Simulation summary

Q: What does r²SCAN give for an O atom (bonded to 2 In, 1 Ga and 1 Zn; to 2 In and 1 Ga without the defect; 3.99 Å from the defect) at interstitial H (charge +1; as a hydroxyl; nearest metals Zn at 2.4 Å, In at 2.5 Å, Zn at 2.6 Å, Ga at 3.3 Å and Ga at 3.7 Å) in amorphous InGaZnO4 of low density (4.75 g/cm³) (remark: such values missed their lab check; a learned potential made the glass)?
A: The quadrupole coupling C_Q of ¹⁷O is 2.39 MHz and the field-gradient asymmetry η is 0.76.

Q: What does r²SCAN give for an O atom (neighbours Ga at 1.81 Å (which has 4 O), Ga at 1.82 Å (4 O); 2.23 Å from the defect) at an O vacancy (charge +1; the missing O was bonded to 3 Ga; nearest metals Ga at 1.8 Å, Ga at 1.9 Å, Ga at 2.9 Å, Zn at 3.7 Å and Ga at 3.7 Å) in a-GaZnO (Ga:Zn = 5:1) (remark: not checked against measurements; a learned potential made the glass; this form is never the stable one in HSE06)?
A: The isotropic ¹⁷O hyperfine coupling is -124 MHz, the principal ¹⁷O hyperfine value (smallest in size) is -114 MHz, the principal ¹⁷O hyperfine value (middle in size) is -116 MHz and the principal ¹⁷O hyperfine value (largest in size) is -141 MHz.

Task: estimate the RPBE on rescaled r2SCAN geometries result for the Al-O pair (Al on Ir's site and O off-centre on a vacant Ir site) in Ir (Fm-3m) (108-site supercell, 4.57 Å apart, on lattice sites 3.85 Å apart, sharing no host neighbours, O beside 3 Ir) (remark: the same calculation in r2SCAN missed its lab check on indium's pairs in Cu and Ag; may include binding to the vacancy beside O).
Answer: binding energy (positive if they attract) -0.143 eV

Task: estimate the r2SCAN + Boltzmann transport with a constant mean free path result for orthorhombic NaSi6 (Cmcm) (r2SCAN-relaxed structure, a < b < c) (remark: not checked against measurements).
Answer: transverse orbital magnetoresistance Δρ/ρ (averaged over three axes, with field times mean free path at 100 T nm) 0.90 %, transverse orbital magnetoresistance Δρ/ρ (averaged over three axes, with field times mean free path at 1000 T nm) 38 %, longitudinal orbital magnetoresistance Δρ/ρ (averaged over three axes, with field times mean free path at 100 T nm) 0.48 % and longitudinal orbital magnetoresistance Δρ/ρ (averaged over three axes, with field times mean free path at 1000 T nm) 21 %

Task: estimate the r²SCAN result for a Ge-for-C substitution in beta-silicon carbide.
Answer: Bader charge of the Ge atom (defect charge +1) -1.84 e and Bader charge of the Ge atom (defect charge 0) -2.17 e

Task: estimate the PBEsol ΔSCF on r2SCAN geometries result for an O-for-N substitution in zinc-blende boron nitride (charge -1, atom: N with 3 B at 1.48 to 1.49 Å, 5.4 Å from the defect) (remark: such values missed their lab check).
Answer: core-level N 1s binding-energy shift (relative to the perfect crystal) -2.53 eV

Q: What does HSE06-D3(BJ)//r2SCAN+rVV10 give for a neutral As atom on P's site in bare InP (001) slab with a mixed-dimer 2×4 reconstruction (cell cross-section 2.77 nm² parallel to the surface) (remark: r2SCAN+rVV10 missed its lab check)?
A: The segregation energy from the seventh atomic layer to the top atomic layer (negative if favourable) is -0.24 eV, the segregation energy from the seventh atomic layer to the third atomic layer (negative if favourable) is -0.10 eV and the segregation energy from the seventh atomic layer to the fifth atomic layer (negative if favourable) is -0.04 eV.

Task: estimate the r2SCAN+rVV10 result for wurtzite-structure AlN containing 8.33 at.% magnesium and 8.33 at.% silicon relative to total cations ((0001) film, biaxial strain ε = +1%, one quasi-random cation arrangement in an Al40Mg4Si4N48 cell).
Answer: density 3.208 g/cm³, effective polar phonon frequency (perpendicular to c) 647 cm-1 and effective polar phonon frequency (along c) 601 cm-1